Simulation summary

crystal  symmetry  system  measured  functional  remark  result
rhombohedral InScTe3  R3m  -  -  r2SCAN  -  bulk modulus 23 GPa
HfTiO4  P21212  -  HfTiO4 (orthorhombic, Pbcn): optical gap = 3.42 eV (nanostructure, nanocrystalline sputtered film, allowed indirect transition, optical transmission)  HSE06  -  computed band gap 4.38 eV
hexagonal FeScGe  P-62m  (30-31)-oriented surface  -  r2SCAN  -  surface energy 1.73 J/m2
monoclinic Tc2MoV8  C2/m  (1 0 2)-oriented surface  -  r2SCAN  -  surface energy 3.22 J/m2
tetragonal SnZnCuAgSe4  I-4  (2 1 3)-oriented surface  -  r2SCAN  may be polar  surface energy 0.43 J/m2
C6N4  P21/c  -  -  r2SCAN+D4  -  density 1.40 g/cm³; energy above competing phases 670 meV/atom
rhombohedral CoFe6Ge  R3m  (0001)-oriented surface  -  r2SCAN  -  surface energy 2.08 J/m2
tetragonal cesium hexachloromolybdate(IV)  I4/mmm  -  -  r2SCAN  -  bulk modulus 12 GPa
tetragonal In2BeTe4  I-4  -  -  HSE06  -  computed least direct gap 1.76 eV
spinel magnesium orthogermanate  -  -  Mg2GeO4 (spinel, Fd-3m): optical gap = 5.1 eV (film, spectroscopic ellipsometry)  HSE06  -  computed least direct gap 5.22 eV; computed band gap with spin-orbit coupling 5.21 eV
orthorhombic YTeBr  Pmmn  -  -  AFQMC on cohesion (with the RPA's size correction)  -  cohesive energy by AFQMC 4.59 eV per atom; share of the cohesive energy that comes from correlation 28 %
orthorhombic Mn5GeSi2  Amm2  -  -  PBEsol+DMFT at 600 K with a fixed double counting, paramagnetic  -  paramagnet's gap by DMFT 0.0 eV; largest instantaneous local moment along one axis by DMFT 3.21 μB; paramagnet's largest lasting local moment along one axis by DMFT 2.90 μB
cubic Nb3TiN4  Pm-3m  -  -  PBEsol+DMFT at 600 K  -  magnetic ions' share of the states at the poorer edge of the gap by DMFT, taken as 0 if there is no gap or a wide band sets it 0.00 %
Cu5O2(AsO4)2  P-1  -  -  HSE06  -  computed band gap 3.07 eV
orthorhombic erbium manganite  Pnma  -  ErMnO3 (hexagonal, P63cm): density = 7.282 g/cm³ (X-ray diffraction)  r2SCAN  -  density 8.14 g/cm³; energy above competing phases 18 meV/atom
K3Cu3P2  R-3m  (0001) surface  -  r2SCAN+rVV10  -  surface energy 0.40 J/m2
cubic Fe11Si5  Pm-3m  -  -  r2SCAN  -  shear modulus 106 GPa; Young's modulus 276 GPa
tetragonal Ni2MgO3  I4/mmm  -  -  r2SCAN  -  density 5.78 g/cm³; energy above competing phases 7 meV/atom; cohesive energy 5.04 eV/atom
C15 Ni2Sc  -  (1 1 0)-oriented surface, no spin  -  r2SCAN  -  surface energy 2.12 J/m2
monoclinic CdHgSeS  Cc  -  -  r2SCAN  -  computed band gap 0.38 eV
InSb2Se3  P-3m1  -  -  vdW-DF-cx  -  formation energy -0.30 eV/atom
MgZn3V4O14  P1  no spin  -  r2SCAN+U+rVV10  -  formation energy -2.25 eV/atom
orthorhombic HfSbTe  Immm  -  -  r2SCAN  -  net magnetic moment 0.00 μB/atom
half-Heusler TiFeTe  -  -  -  HSE06  -  computed least direct gap 2.63 eV
monoclinic Ca3LaC2N4F5  Cm  -  -  HSE06  -  volume 13.1 Å³/atom
rhombohedral ScInB2O6  R-3  -  -  r2SCAN  -  volume 10.2 Å³/atom
tetragonal indium(III) arsenate  I41/a  (2 1 3)-oriented surface  -  r2SCAN  -  surface energy 0.84 J/m2
tetragonal ZnCd2Hg2Se5  I-4m2  -  -  r2SCAN+rVV10  -  net magnetic moment 0.00 μB/atom
tetragonal Mn4ZrP2  P42/mnm  -  -  PBEsol+DMFT at 600 K with a fixed double counting  -  magnetic ions' share of the states at the poorer edge of the gap by DMFT, taken as 0 if there is no gap or a wide band sets it 0.00 %
orthorhombic Mn2ScB  Cmcm  -  -  r2SCAN  -  density 5.28 g/cm³; energy above competing phases 117 meV/atom; cohesive energy 4.45 eV/atom; states at Fermi level 0.64 per eV per atom
rhombohedral Al2Zn3Te6  R3  -  -  HSE06  -  computed band gap 2.53 eV
Ba3Y2O6  I4/mmm  -  -  r2SCAN  -  volume 18.7 Å³/atom